{"compound": "AlAsGa₂Sb₂", "space_group": "P2₁", "system": "substitutional In impurity at the Ga site (next to 4 Sb), 1 of 8 replaced", "method": "PBEsol", "calculated energy gap between occupied and unoccupied states [eV]": 0.000}
{"compound": "CdSSeZn", "space_group": "P3m1", "system": "neutral Cd-on-S antisite, 36-atom supercell", "method": "HSEsol", "calculated energy gap between occupied and unoccupied states [eV]": 0.000, "net μ_spin per cell [μB]": 2, "largest local spin magnetic moment μ_spin [μB]": 0.193}